Formula & Space group & Functional & Result \\
\hline
YIn3Cl6 & No. 14 & G0W0 with the Bethe-Salpeter equation (from r2SCAN) & energy of the lowest direct exciton by G0W0 and the Bethe-Salpeter equation 4.16 eV; calculated binding energy of the exciton that the optical gap counts 0.61 eV \\
CsBiS2 & No. 11 & r2SCAN+rVV10 & volume 30.6 Å³/atom \\